Calculated properties

HISS gives interstitial O near the interface of SiO2 on Si(111) (0.7 Å into the Si from interface 2, bonded to 2 Si at charge 0, bonded to 2 Si at charge -2) (remark: one site in one model; one charge is only metastable; its rebonding leaves an atom further out short of a bond; the defect moves or rebonds away from this site; its depth differs with its charge; the same calculation in HSE06 missed its lab check) an energy of the 0/-1 charge transition level above the valence-band maximum of silicon of 3.75 eV and an energy of the 0/-2 charge transition level above the valence-band maximum of silicon of 2.73 eV.
HSE06 hybrid DFT gives Pt_i migration in alpha-quartz GeO2 (path: the lowest for long-range travel along one line, charge 0) (remark: not checked against measurements) an E_mig of 0.69 eV.
ωB97M-V/SMD//B3LYP-D4 gives the third intermediate in the aqueous cleavage of the Si-Si bond of SiH(SiH3)2-SiH3 (a cluster model of silicon) by F⁻ (4 further explicit waters, etchant at 1 mol/L, associative path; at this point: with the bond broken and a new group on the center) an IAO atomic charge at the Si centre of 0.71 e and an IAO partial charge of the leaving silicon atom of -0.28 e.
r²SCAN+rVV10 gives O-covered buckled-dimer Si0.5Ge0.5(100)-p(2×2) (13.1 O per nm², starting from the bare surface) (periodic surface cell, 1.23 nm² in area) (remark: a rebuilt layer, which a real surface needn't reach; one random arrangement of the alloy) a mean q_Bader(Ge) before modification, lifted surface Ge bonded to 2 added O atoms of 0.02 e and a post-modification mean Bader charge, lifted surface Ge bonded to 2 added O of 1.36 e.
DFT (PBEsol) gives the band of the bend of OH bonded to Hf and Zr (the higher in wavenumber of 2 such; one mode per cell) at the reacting site after the step O-H* + HfCl4 → O-HfCl3* + HCl on hydroxylated m-ZrO2(-111) surface at a bridging OH coverage of 4.5 nm⁻² (computational cell 1.3 nm² in area) (remark: not checked against measurements; the product may have lower forms; rough, from few k-points) an absolute IR intensity A per cell (E ∥ surface, both directions summed) of 85 km/mol.
r²SCAN+rVV10//rev-vdW-DF2 gives the reaction Al(N(CH3)2)Br2* → Al(N(CH3)2)Br* + Br* on Al-terminated D023-ZrAl3(110) (remark: the same calculation in rev-vdW-DF2 missed its lab check) an activation energy from the adsorbed reactant of 0.09 eV and a transition-state energy relative to the gas-phase reactant of -2.81 eV.
HSE06 hybrid DFT predicts that an H interstitial defect near the HfO2–GaN(0001) interface (1.1 Å into the amorphous HfO2 from interface 1, the Ga face, (0001), of GaN against HfO2, bonded to 1 O at charge +1, bonded to 1 Ga + 1 Hf at charge -1) (remark: one site in one model; its depth differs with its charge) has a total spin magnetic moment (q = -1) of 0.00 μ_B, a nearest-neighbour distance of the H atom (H–Ga), q = -1 of 1.851 Å and a Q(H) from IAO analysis, charge state -1 of -0.23 e.
transition-state theory with Eckart tunneling on PBE0-D3(BJ)//ωB97X-D3(BJ) predicts that the gas-phase insertion MoCp2Cl2 + SiCl2 → Mo(SiCl3)Cp2Cl (remark: the same calculation in ωB97M-V missed its lab check on rates; spin-contaminated; may be far slower at low pressure) has a log10 rate constant (cm3 molecule-1 s-1, 100 °C, high-P limit) of -14.3, a log10 rate constant (cm3 molecule-1 s-1, 200 °C, high-P limit) of -14.7, a log10 rate constant (cm3 molecule-1 s-1, 300 °C, high-P limit) of -15.0 and a log10 rate constant (cm3 molecule-1 s-1, 400 °C, high-P limit) of -15.1.
RPBE//rev-vdW-DF2 gives Ta(CH3)3Cl2 on Al-terminated Al3Ta(110) with 17.2 preadsorbed Al atoms per nm² (slab area 1.4 × 10⁻¹⁴ cm² per cell) (remark: the same calculation in rev-vdW-DF2 missed its lab check on clean surfaces; it binds differently on the clean surface) a change in E_ads with respect to the pristine surface (positive = less strongly bound) of 0.08 eV.
r2SCAN meta-GGA predicts that an O atom (bonded to 3 In; 2.80 Å from the defect) at an O vacancy holding two H (charge +2; as one H on metal and a hydroxyl; the missing O was bonded to 1 In, 2 Ga and 1 Zn; nearest metals Ga at 1.7 Å, Zn at 2.0 Å, In at 2.2 Å, Ga at 2.9 Å and In at 3.8 Å) in amorphous In-Ga-Zn-O (In:Ga:Zn = 2:1:1) (remark: such values missed their lab check; a learned potential made the glass) has a ¹⁷O NMR quadrupolar coupling parameter C_Q of -3.35 MHz and an asymmetry ηQ of the quadrupole coupling tensor of 0.74.
rev-vdW-DF2 predicts that an ordered monolayer of the phosphonic acid C2H7O3P (R-PO(OH)2 → RPO3H* + ½ H2, R = ethyl) on bare Ir(111) (4.49 molecules per nm², 2 per cell) (remark: this kind of calculation missed its lab check) has a height of the monolayer's topmost atom above that of the uncoated surface, excluding hydrogen atoms of 5.4 Å.
r2SCAN meta-GGA predicts that a Ge dangling bond bonded to two Si atoms and one Ge atom near the interface between SiO2 and fully relaxed Si0.25Ge0.75(001) (0.9 Å into the Si0.25Ge0.75 from interface 1, total charge 0, reaction: Ge• + H2O → Ge-OH + H) (remark: one path at one site in one model; the released atom ends up bonded, not free; not checked against measurements) has a forward activation energy of 0.99 eV.
ωB97M-V/C-PCM//B3LYP-D4 gives the aqueous oxidation of the Si-Ge bond of Si(GeH3)(OH)2-GeH3 (a cluster model of SiGe) by H2O2 (6 further explicit waters, etchant at 1 mol/L, multistep oxidation) (remark: this method missed its lab check; the change with temperature is unreliable; ωB97M-V's barriers for Ge and SiGe are far above those from measured etch rates) a log10 of the pseudo-first-order Eyring rate constant per bond in s⁻¹ at 80 °C and 1 mol/L etchant of -2.3.
HSE06 hybrid DFT gives the (N_O–V_Ga) defect complex in β-Ga2O3 (Ga site with 4 O neighbours at a mean 1.84 Å and O site with 3 Ga neighbours at a mean 1.87 Å, magnetic moment 1 μ_B at q = +1 and 2 μ_B at q = 0, metastable configuration at q = +1) (remark: it has rearranged away from the named sites; the same atoms are lower as another defect; one charge is never the lowest (negative U)) an E(1+/0) - E_VBM of 2.77 eV and an E_CBM - E(1+/0) of 1.44 eV.
ωB97X-D3(BJ) gives the gas-phase ligand-exchange reaction SiF4 + SiCl(CH3)3 → SiClF3 + SiF(CH3)3 a new Si–Cl bond length in the first product of 2.00 Å, a Si–Cl Mayer bond order in the first product (new bond) of 1.28, a net atomic charge of Si in the first product by Hirshfeld partitioning of 0.59 e, a newly formed Si–F bond distance in product 2 of 1.62 Å, a Si-F Mayer BO (bond formed, product 2) of 1.07 and a Hirshfeld partial charge q(Si) in the second product of 0.45 e.
DFT (PBEsol) predicts that the band of the W-O stretch of O bonded to Hf and W (one mode per cell) at the reacting site after the step HfCl4 → HfCl3* + Cl* on clean monoclinic WO3(001) surface (computational cell 1.1 nm² in area) (remark: such values missed their lab check in r2SCAN+rVV10; the product may have lower forms) has a harmonic frequency of 789 cm⁻¹.